First-principles data

[transition-state theory on HSE06-D3(BJ)//r2SCAN+rVV10 with a ωB97M-V cluster correction] (0001) surface of β-Si3N4 covered with NH2 (6.0 nm⁻²) and NH (6.0 nm⁻²), reaction Si-N-H* + WF6 → Si-N-WF5* + HF (next cycle's ligand exchange; following N-H* + SiCl4 → N-SiCl3* + HCl and then N-SiCl3* + NH3 → N-SiCl2(NH2)* + HCl and then N-SiCl2(NH2)* + NH3 → N-SiCl(NH2)2* + HCl and then N-SiCl(NH2)2* + NH3 → N-Si(NH2)3* + HCl; the grafted Si is bonded to one NH of the surface), lateral cell size 1.50 nm² (remark: r2SCAN+rVV10 missed its lab check on barriers): common logarithm of the reaction rate in s⁻¹ per open site under 1 Torr of reactant gas at 200 °C = -1.5, common logarithm of the reaction rate in s⁻¹ per open site under 1 Torr of reactant gas at 300 °C = -1.3, common logarithm of the reaction rate in s⁻¹ per open site under 1 Torr of reactant gas at 400 °C = -1.1, log10 surface reaction rate constant (s⁻¹, from the adsorbed state, 100 °C) = -1.9, log10 surface reaction rate constant (s⁻¹, from the adsorbed state, 200 °C) = 1.3, log10 surface reaction rate constant (s⁻¹, from the adsorbed state, 300 °C) = 3.4
[ωB97M-V/SMD//B3LYP-D4] the aqueous cleavage of the Si-O bond of SiF3-OSiH3 (a cluster model of SiO2) by HF2⁻, 3 further explicit waters, etchant at 1 mol/L, a second alternative to the lowest path found, associative path (remark: this method missed its lab check; rough, as a constrained structure stands in for a saddle): Gibbs free energy barrier at 25 °C (largest rise from the reactants or any preceding minimum) = 31.0 kJ mol⁻¹
[PBE0-D3(BJ)//ωB97X-D3(BJ)] gas-phase reaction WCl5 + Si(NH2)(OSiH3)3 → W(NHSi(OSiH3)3)Cl4 + HCl, second reactant: a molecular model of an amino group on oxide; surface modeled: silicon oxynitride (remark: not checked against measurements; strong spin-orbit coupling is left out): reaction enthalpy ΔHr (298 K) = -29.2 kJ mol⁻¹
[r2SCAN ΔSCF on r2SCAN+rVV10 geometries] pristine Al(111), surface Al atom (bonded to 6 Al, and to Cl and Ta of the adsorbate; 0.3 Å above the adsorbate-free surface's top heavy atom) beside the adsorbed product of the step TaCl5 → TaCl4* + Cl*, θ = 0.91 nm⁻² (remark: its lab check passed, but had no case like this; the product may have lower forms): Al 2p3/2 binding energy (referenced to the Fermi level, calibrated to one measured line) = 73.19 eV, XPS chemical shift of Al 2p3/2 from the substrate component = 0.54 eV, Al 2p3/2 initial-state shift vs. the substrate line = 0.51 eV, core-hole screening contribution to the Al 2p3/2 BE shift relative to the substrate signal = 0.03 eV
[DFT-PBEsol] Mo (molybdenum) [Im-3m], ordered alloy with Mg substituting for 1 of 16 Mo atoms, neutral Mo15Mg supercell, space group Pm-3m, uniaxial tension along [100], transverse stresses relaxed: true tensile stress at 15% strain = 25.0 GPa
[DFT (LDA)] a bilayer of HfSSe (S-Hf-Se from the bottom) on HfSSe (Se-Hf-S from the bottom) in AcB AcB stacking, sites lettered from the bottom, anions in capitals (remark: not checked against measurements): ΔE relative to AcB CbA stacking = -34.68 meV per unit cell, van der Waals gap (distance between facing atomic planes) = 2.813 Å, interlayer shear phonon frequency with the layers treated as rigid = 16.0 cm^-1, interlayer breathing mode of rigid layers = 32.5 cm^-1
[RPBE//rev-vdW-DF2] elementary step CHCHCHCHC* → CCHCHCHC* + H* on the Al/Cu-terminated θ-CuAl2(101) surface (remark: not checked against measurements): ΔE_rxn (species adsorbed separately) = 0.52 eV
[DFT-PBEsol] RuAl (ruthenium aluminide) [Pm-3m], random distribution of Hf on the Al sublattice, 11.8 defects per 100 lattice sites, i.e. 24% of the Al sublattice: root mean square deviation (RMSD) of atomic positions from the lattice sites = 0.07 Å, maximum principal strain relative to the perfect crystal at equal volume, in any cell, ±2 percentage points = 0.1 %